Q: What does HSE06 give for SnB2O3Br2 (#157) (remark: doubtful: it includes the strain energy of another functional's geometry)?
A: The formation energy is -1.41 eV per atom.

Q: What does PBEsol+SOC give for MgTaN2 (#166) (remark: doubtful: it includes the strain energy of another functional's geometry)?
A: The formation energy is -1.23 eV per atom.

Q: What does rVV10 give for SrMnAs (#129) (remark: not the ground state)?
A: The formation energy is -0.49 eV per atom.

Task: estimate the MACE-MPA-0 (machine-learned potential) result for Rb3NbSe3Te (#160).
Answer: formation energy -1.04 eV per atom

Q: What does PBEsol give for Re2FeSn3 (#65)?
A: The formation energy is 0.24 eV per atom.

Task: estimate the PBEsol result for MgZn5S2Se2Te2 (#1).
Answer: formation energy -0.68 eV per atom

Q: What does PBEsol give for Al4BP5 (R3m)?
A: The formation energy is -0.38 eV per atom.

Q: What does r²SCAN give for CaPtWO6 (#149)?
A: The formation energy is -2.01 eV per atom.

Task: estimate the BEEF-vdW result for Nb2AsP (Cm).
Answer: formation energy -0.81 eV per atom

Task: estimate the MACE-MPA-0 (machine-learned potential) result for TaVSi (#74).
Answer: formation energy -0.48 eV per atom

Task: estimate the PBEsol result for Y2La4Pd3Pt3 (#139).
Answer: formation energy -0.90 eV per atom

Task: estimate the WC result for CaNbB4 (#191).
Answer: formation energy -0.59 eV per atom

Q: What does PET-MAD-S 1.6 (machine-learned potential) give for Ti2NbGe6 (C222)?
A: The formation energy is -0.37 eV per atom.

Q: What does r²SCAN give for CoGe2 (Pnnm)?
A: The formation energy is 0.07 eV per atom.

Task: estimate the PET-MAD-S 1.6+D3(BJ) (machine-learned potential) result for I2BrF (#12).
Answer: formation energy -0.66 eV per atom

Q: What does r2SCAN+D4 give for ordered K2RbAu2Br0.5Cl0.5 (#119) (remark: doubtful: it includes the strain energy of another functional's geometry)?
A: The formation energy is -0.87 eV per atom.

Task: estimate the r²SCAN result for SnPbCl4 (P-1).
Answer: formation energy -1.26 eV per atom

Task: estimate the PBEsol result for Cs2TeBr4I2 (#12) (remark: doubtful: it relaxed to a cell whose proportions differ from the given one's by over 8%).
Answer: formation energy -1.18 eV per atom

Q: What does LDA give for B4N2PAs (#25)?
A: The formation energy is -0.28 eV per atom.

Task: estimate the r²SCAN result for Co4Al3GaGe4 (I4mm).
Answer: formation energy -0.24 eV per atom

Task: estimate the HSE06 result for Hf2RhAu3 (#99).
Answer: formation energy -0.75 eV per atom

Q: What does r2SCAN+SOC give for AgCu2Al (I-4m2)?
A: The formation energy is -0.07 eV per atom.

Task: estimate the PET-MAD-S 1.6+D3(BJ) (machine-learned potential) result for SbScF6 (R-3) (remark: doubtful: it relaxed to a cell whose proportions differ from the given one's by over 8%).
Answer: formation energy -3.30 eV per atom

Task: estimate the HSE06 result for Ta2WVC4 (#38) (remark: doubtful: it includes the strain energy of another functional's geometry).
Answer: formation energy -0.18 eV per atom